Computed values

slab model of the orthorhombic Pca21 Hf0.5Zr0.5O2 (001) surface (free-standing, 6 cation layers), polar axis c, Hf and Zr in alternate planes, at -1.5% biaxial strain, with 1 × (OH⁻ added on the positive face and H⁺ added on the negative face) per 26 Å² cell
functional: HSE06 on r²SCAN+rVV10 geometries
remark: not checked against measurements
γ_surf (mean of both faces, relative to the equally strained crystal and free H2O at 0 K): 1.22 J m⁻²
energy relative to the bulk monoclinic (P21/c) phase without strain and free H2O at 0 K: 415.7 meV per cation
energy of the equally strained parent crystal relative to the unstrained bulk monoclinic (P21/c) phase: 89.3 meV per cation

a free-standing (010) film of 6 cation layers cut from polar orthorhombic (Pca21) ZrO2, polar axis c, with 1 HF taken up on each face per 27 Å² cell
functional: r²SCAN+rVV10
remark: not checked against measurements
γ_surf (mean of both faces, relative to the crystal and free HF at 0 K): 0.65 J m⁻²
E_form from bulk monoclinic P21/c and free molecular HF at 0 K: 215.5 meV per cation
total energy of the corresponding bulk phase relative to the bulk m-phase (P21/c): 34.8 meV per cation
binding energy per adsorbed HF relative to the pristine film (negative for favorable binding): -2.418 eV

unsupported 4-cation-layer HfO2 (111) slab cleaved from the cubic Fm-3m phase, adsorbate-free, no symmetry breaking allowed
functional: one-shot HSE06 on r²SCAN+rVV10 orbitals and geometries
remark: not checked against measurements; keeps its phase only while its symmetry is held
γ_surf (mean of both faces): 0.98 J m⁻²
energy measured from that of the bulk P21/c monoclinic structure: 574.9 meV per cation

freestanding (100)-oriented rutile TiO2 (P42/mnm) film 6 cation layers thick, 2×2 slab model with a 54 Å² cross section, 3 NH3 added to each of its two faces
functional: r²SCAN on r²SCAN+rVV10 geometries
remark: not checked against measurements
γ_surf (mean of both faces, relative to the crystal and free NH3 at 0 K): 0.05 J m⁻²
binding energy per adsorbed NH3 relative to the pristine film (negative for favorable binding): -0.979 eV